| crystal | symmetry | case | theory | remark | result | experimental value |
|---|---|---|---|---|---|---|
| Rh<sub>2</sub>As<sub>2</sub>TeSe | #4 | - | r2SCAN meta-GGA | - | VRH shear modulus G 85.96 GPa; Hill Young's modulus E<sub>H</sub> 212.5 GPa; mixing energy relative to RhAsTe and RhAsSe in the P213 structure 24.30 meV per atom; Poisson's ratio ν<sub>H</sub> in the Hill approximation 0.236; speed of sound (longitudinal, polycrystalline) 5.492 km/s; S-wave velocity of the polycrystalline material 3.228 km/s | - |
| HgZnS<sub>2</sub> | - | (100)-oriented film, thickness t ≈ 10 Å (ordered-cell indices), Te substitution at the outermost S sites | PBEsol+D3 | - | E<sub>vac</sub> − E<sub>VBM</sub> 5.4 eV | - |
| Mg<sub>3</sub>WPt<sub>12</sub> | #123 | neutral Pt monovacancy (V<sub>Pt</sub>) (site 5 of 5), 32 atoms per supercell, pure elements as reference | MS-PBEl | doubtful: it includes the strain energy of another functional's geometry | defect formation enthalpy ΔH<sub>f</sub> 2.0 eV | - |
| HfZr<sub>2</sub>S<sub>6</sub> | #148 | Nb substitutional on Hf (Nb<sub>Hf</sub>), 1 in every 4 substituted | vdW-DF | doubtful: it includes the strain energy of another functional's geometry | energy of substitution 2.4 eV | - |
| WCoPb₂O₆ | C2/m, No. 12 | Nb atom occupying a W lattice site, 1-in-4 replacement | r2SCAN+rVV10 | not the ground state | net spin magnetization integrated over the cell 13 μB; maximum site-projected spin moment 2.779 μB | - |
| GdSn<sub>2</sub> | #63 | - | DFT (PBEsol) | - | atomic volume 26 Å³/atom | - |
| ZnSnAsSb | #24 | - | TPSSh | doubtful | calculated widest gap in the density of states around E<sub>F</sub> 0.318 eV; calculated highest occupied to lowest unoccupied eigenvalue gap 0.318 eV | - |
| NbCoAl | #62 | - | PET-OMat-S (machine-learned potential) | - | ΔE<sub>f</sub> -0.3 eV per atom | - |
| SrRh2SiGe | P4/nmm | (110) surface, 8.5 Å film | HSE06 hybrid DFT | - | calculated energy gap 0.0 eV | - |
| Ti3Nb3Si4 | Amm2 | Mn substituting for Ti (6-fold site), 1 in 9 | DFT (PBEsol) | - | energy of substitution 1.8 eV | - |
| Pd<sub>5</sub>In<sub>2</sub>Ge(100) surface | #55 | 8.4 Å thick | r2SCAN+SOC | - | electron work function 4.5 eV | - |
| In<sub>3</sub>Ga<sub>3</sub>As<sub>4</sub>Sb<sub>2</sub> | #6 | neutral As monovacancy (V<sub>As</sub>) (site 3 of 4), 24 atoms per supercell, pure elements as reference | optB88-vdW | doubtful: it includes the strain energy of another functional's geometry | defect formation enthalpy ΔH<sub>f</sub> 1.5 eV | - |
| YCuS<sub>2</sub>(100) surface | #62 | 13.3 Å thick | r2SCAN meta-GGA | - | E<sub>vac</sub> − E<sub>VBM</sub> 5.6 eV | - |
| CdAl<sub>4</sub>Sb<sub>4</sub>S | #8 | - | HSE06 hybrid DFT | - | unit-cell parameter a 7.511 Å; lattice constant b 4.336 Å; c-axis lattice parameter 17.75 Å | - |
| CaFeIrP<sub>2</sub>(100) surface | #119 | 3.9 Å thick | DFT-LDA | doubtful: the cells may differ in a second way, such as a distortion that only some of them made, so their differences needn't come from the stated change | electron work function 3.9 eV | - |
| AlSeI | #12 | Te substitutional on I (Te<sub>I</sub>), 1 in every 12 substituted | r2SCAN+D3(BJ) | - | net spin magnetization integrated over the cell 1 μB; maximum site-projected spin moment 0.403 μB | - |
| BaIrRhCu(11-20) surface | #160 | 4.3 Å thick | r2SCAN meta-GGA | - | calculated energy gap 0.0 eV | - |
| Hf<sub>2</sub>Nb<sub>3</sub>TiC<sub>6</sub>(100) surface | #12 | 9.5 Å thick | r2SCAN meta-GGA | doubtful | DOS near E<sub>F</sub> (about ±0.2 eV) 0.426 states/eV per atom | - |
| MgLa<sub>3</sub>Al<sub>2</sub> | #164 | neutral Al monovacancy (V<sub>Al</sub>) (site 3 of 3), 48 atoms per supercell, pure elements as reference | r2SCAN meta-GGA | - | defect formation enthalpy ΔH<sub>f</sub> 1.6 eV | - |
| C40 NbSi2 | P6422 | (11-20) surface, 6.4 Å film | r2SCAN+SOC | - | electron work function 4.2 eV | NbSi2 (P6222): work function = 4.34 eV |
| fergusonite lutetium niobate | #15 | P substitutional on O (P<sub>O</sub>) (4-fold site), 6.25% P-doped | r2SCAN meta-GGA | - | net spin magnetization integrated over the cell 1 μB; maximum site-projected spin moment 0.454 μB | - |
| CdHg<sub>4</sub>S<sub>2</sub>Se<sub>3</sub> | #8 | - | AK13 | - | calculated energy gap 0.5 eV | - |
| Ca<sub>2</sub>Pt<sub>2</sub>In | #15 | - | DFT-LDA | doubtful: it includes the strain energy of another functional's geometry | ΔE<sub>f</sub> -0.9 eV per atom | - |
| TaNbMoP<sub>3</sub> | #156 | Te substitutional on P (Te<sub>P</sub>) (next to 3 Nb and 3 Ta), 1 in every 12 substituted | PET-OMAD-S (machine-learned potential) | - | energy of substitution 2.6 eV | - |